{"formula": "the gas-phase dissociation Ta(NMe2)⁺ → Ta⁺ + NMe2", "xc": "ωB97M-V//ωB97X-D3(BJ)", "remark": "not checked against measurements; a ground state's spin is unsure; an atom's spin-orbit lowering may be too small", "dissociation energy (T = 0 K) [eV]": 4.46}